Calculated properties

PBEsol+DMFT predicts that Fe2Co5Ni in I4/mmm has a largest lasting magnetic moment of any d shell in the paramagnetic regime of 1.908 μ_B and a max. instantaneous d moment of 2.417 μ_B.
PBEsol+DMFT predicts that Ti2TaVN2 in P4mm (-1.5% biaxial strain in the (100) plane, other dimensions held) has a largest lasting magnetic moment of any d shell in the paramagnetic regime of 0.197 μ_B, a max. instantaneous d moment of 1.816 μ_B and a mass enhancement m*/m of 1.198.
PBEsol+DMFT gives Ti2CrIr2CuGa2 in P-4m2 (+1.5% uniaxial deformation along [100], cell otherwise fixed) a largest lasting magnetic moment of any d shell in the paramagnetic regime of 1.510 μ_B, a max. instantaneous d moment of 2.418 μ_B and a mass enhancement m*/m of 2.214.
PBEsol+DMFT predicts that VSn2Se6 in C2/m (+1% uniaxial deformation along [010]) has a largest lasting magnetic moment of any d shell in the paramagnetic regime of 1.297 μ_B, a max. instantaneous d moment of 2.079 μ_B and a mass enhancement m*/m of 2.088.
PBEsol+DMFT predicts that AlFe2Si in Fm-3m has a largest lasting magnetic moment of any d shell in the paramagnetic regime of 0.208 μ_B, a max. instantaneous d moment of 1.589 μ_B and a mass enhancement m*/m of 1.360.
PBEsol+DMFT predicts that HfMnSb in P4/nmm (fixed TiMnSb cell) has a largest lasting magnetic moment of any d shell in the paramagnetic regime of 0.341 μ_B, a max. instantaneous d moment of 1.899 μ_B and a mass enhancement m*/m of 1.354.
PBEsol+DMFT gives Mn2CN2O2 in C2/m a largest lasting magnetic moment of any d shell in the paramagnetic regime of 3.767 μ_B and a max. instantaneous d moment of 3.893 μ_B.
PBEsol+DMFT predicts that VNi6Ge6 in P6/mmm (on the lattice of HfNi6Ge6) has a largest lasting magnetic moment of any d shell in the paramagnetic regime of 1.649 μ_B, a max. instantaneous d moment of 2.439 μ_B and a mass enhancement m*/m of 2.160.
PBEsol+DMFT gives TaMoS2Se2 in R3m a largest lasting magnetic moment of any d shell in the paramagnetic regime of 0.000 μ_B, a max. instantaneous d moment of 1.755 μ_B and a mass enhancement m*/m of 1.007.
PBEsol+DMFT gives TiFeO3 in R-3c (remark: not the ground state) a largest lasting magnetic moment of any d shell in the paramagnetic regime of 3.781 μ_B and a max. instantaneous d moment of 3.820 μ_B.
PBEsol+DMFT gives Mn5Ni6Al in Immm a largest lasting magnetic moment of any d shell in the paramagnetic regime of 3.542 μ_B and a max. instantaneous d moment of 3.694 μ_B.
PBEsol+DMFT gives WMoS2Se2 in R3m a largest lasting magnetic moment of any d shell in the paramagnetic regime of 0.040 μ_B and a max. instantaneous d moment of 1.742 μ_B.
PBEsol+DMFT predicts that L10 NiFe in P4/mmm (+2.25% shear strain between [001] and [110]) has a largest lasting magnetic moment of any d shell in the paramagnetic regime of 2.077 μ_B and a max. instantaneous d moment of 2.498 μ_B.
PBEsol+DMFT predicts that orthorhombic CaVO3 in Pnma has a largest lasting magnetic moment of any d shell in the paramagnetic regime of 0.410 μ_B, a max. instantaneous d moment of 1.573 μ_B and a mass enhancement m*/m of 1.648.
PBEsol+DMFT gives HfMn2Zn3 in P4/mmm (remark: not the ground state) a largest lasting magnetic moment of any d shell in the paramagnetic regime of 3.315 μ_B and a max. instantaneous d moment of 3.481 μ_B.
PBEsol+DMFT gives Ca2Ti2O5 in P4/mmm a largest lasting magnetic moment of any d shell in the paramagnetic regime of 0.150 μ_B, a max. instantaneous d moment of 1.321 μ_B and a mass enhancement m*/m of 1.258.
PBEsol+DMFT gives Ta3MnO8 in Cm (on the lattice of V3MnO8) a largest lasting magnetic moment of any d shell in the paramagnetic regime of 4.606 μ_B and a max. instantaneous d moment of 4.653 μ_B.
PBEsol+DMFT gives LuNi4Ga2Al in R-3m a largest lasting magnetic moment of any d shell in the paramagnetic regime of 0.047 μ_B, a max. instantaneous d moment of 0.970 μ_B and a mass enhancement m*/m of 1.179.
PBEsol+DMFT gives FeIn2S4 in I-4 (-0.5% biaxial strain in the (110) plane) a largest lasting magnetic moment of any d shell in the paramagnetic regime of 3.419 μ_B and a max. instantaneous d moment of 3.485 μ_B.
PBEsol+DMFT gives CrPt2Cd in P4/mmm (fixed CrPt2Ag cell) a largest lasting magnetic moment of any d shell in the paramagnetic regime of 3.167 μ_B and a max. instantaneous d moment of 3.490 μ_B.
PBEsol+DMFT predicts that Cr4MoN3 in P63/mmc (remark: not the ground state) has a largest lasting magnetic moment of any d shell in the paramagnetic regime of 2.678 μ_B and a max. instantaneous d moment of 2.963 μ_B.
PBEsol+DMFT gives Co3Ir2Si5 in C2/m (-1.6% uniaxial strain along [100]) a largest lasting magnetic moment of any d shell in the paramagnetic regime of 0.202 μ_B, a max. instantaneous d moment of 1.358 μ_B and a mass enhancement m*/m of 1.216.
PBEsol+DMFT predicts that HfFeIr2 in P4/mmm has a largest lasting magnetic moment of any d shell in the paramagnetic regime of 1.730 μ_B, a max. instantaneous d moment of 2.299 μ_B and a mass enhancement m*/m of 2.926.
PBEsol+DMFT gives W3CrB4 in Imm2 (-0.75% uniaxial strain along [100]) a largest lasting magnetic moment of any d shell in the paramagnetic regime of 0.504 μ_B, a max. instantaneous d moment of 1.961 μ_B and a mass enhancement m*/m of 1.222.
PBEsol+DMFT gives Ta3Ni in Pm-3n a largest lasting magnetic moment of any d shell in the paramagnetic regime of 0.071 μ_B, a max. instantaneous d moment of 1.092 μ_B and a mass enhancement m*/m of 1.074.
PBEsol+DMFT predicts that Mn2Fe3Pt3 in R3m (at a pressure of 12 GPa) has a largest lasting magnetic moment of any d shell in the paramagnetic regime of 2.050 μ_B, a max. instantaneous d moment of 2.609 μ_B and a mass enhancement m*/m of 3.155.
PBEsol+DMFT gives Ta4Ni in I4/m a largest lasting magnetic moment of any d shell in the paramagnetic regime of 0.125 μ_B, a max. instantaneous d moment of 1.073 μ_B and a mass enhancement m*/m of 1.091.
PBEsol+DMFT gives NbVPt6 in P4/mmm a largest lasting magnetic moment of any d shell in the paramagnetic regime of 2.068 μ_B and a max. instantaneous d moment of 2.556 μ_B.
PBEsol+DMFT predicts that PtPdSe3S in P1 has a largest lasting magnetic moment of any d shell in the paramagnetic regime of 0.011 μ_B and a max. instantaneous d moment of 0.988 μ_B.
PBEsol+DMFT gives VFe5 in Cmmm a largest lasting magnetic moment of any d shell in the paramagnetic regime of 1.895 μ_B and a max. instantaneous d moment of 2.403 μ_B.
PBEsol+DMFT predicts that BaMnO2 in P3121 has a largest lasting magnetic moment of any d shell in the paramagnetic regime of 4.773 μ_B and a max. instantaneous d moment of 4.797 μ_B.
PBEsol+DMFT predicts that Zr2CoIn8 in P4/mmm has a largest lasting magnetic moment of any d shell in the paramagnetic regime of 0.102 μ_B, a max. instantaneous d moment of 1.363 μ_B and a mass enhancement m*/m of 1.091.